DFT results

formula & space group & system & theory & vacuum work function [eV] \\
\hline
Ti3AsSe3 & P6_3/m & (10-10) surface plane, 8.5 Å film & GGA-PBEsol & 4.4 \\
intermetallic Nb3V3Pt2 & R32 & (10-10) surface plane, 6.1 Å film & HSE & 4.0 \\
zirconium antimonide Zr2Sb & I4/mmm & (100) surface plane, 6.1 Å film & TM & 3.6 \\
zirconium aluminum oxide Zr6AlO & R-3 & (11-20) surface plane, 12.5 Å film & vdW-DF3-opt1 & 3.7 \\
intermetallic NbCu2 & I4/mmm & (100) surface plane, 6.8 Å film & GGA-PBEsol & 4.4 \\
calcium platinum aluminum germanide CaPt2AlGe & P4/nmm & (100) surface plane, 8.2 Å film & GGA-PBEsol & 4.0 \\
Sc6ZnAl5 & Cmmm & (010) surface, 21.2 Å film & LDA & 4.0 \\
CoNiGe2 & Pmn21 & (010) surface, 15.9 Å film & GGA-PBEsol & 4.7 \\
intermetallic Hf4Rh3Zn & I4/mmm & (100) surface plane, 9.2 Å film & r²SCAN & 4.1 \\
Y2PTe & P6_3/mmc & (11-20) surface plane, 4.1 Å film & GGA-PBEsol & 3.5 \\
Ti2VSi2Ge & Cmmm & (010) surface plane, 12.8 Å film & r²SCAN & 3.8 \\
intermetallic MgNbPt2 & P4/mmm & (110) surface plane, 10.1 Å film & HSE & 4.4 \\
Zr3Ti3SiAs2 & P-62m & (10-10) surface, 6.0 Å film & TASK & 3.1 \\
intermetallic Mg6Pd2Zn & P-3m1 & (11-20) surface plane, 6.9 Å film & GGA-PBEsol & 3.9 \\
MnNiGe & Pnma & (001) surface, 3.5 Å film & r²SCAN & 4.1 \\
MoIr2Al & P4/mmm & (110) surface, 8.0 Å film & rev-vdW-DF2 & 5.0 \\